DFT results

Crystal, Symmetry, Case, Functional, Electron work function [eV]
(100) Rh3GeBi2 surface, "Cmc21, No. 36", 17.4 Å thick layer, PBEsol, 4.31
(100) TaAu5 surface, "C2/m, No. 12", 11.9 Å thick layer, r²SCAN, 4.50